Crystal; System; Theory; Remark; d_min(Al–Co), adsorbate Al to surface Co [Å]; Minimum Al(ads)-Al(surf) bond distance [Å]; d_min(I–Co), adsorbate I to surface Co [Å]; d_min(I–Al), adsorbate I to surface Al [Å]; Longest Al-I bond length in the adsorbate [Å]
AlI3 adsorbed on Al/Co-terminated CoAl(110) precovered with 3.3 PF3 per nm²; 0.91 nm² cell; rev-vdW-DF2; an adsorbed state may be short-lived; 2.31; 3.00; 2.60; 3.03; 2.83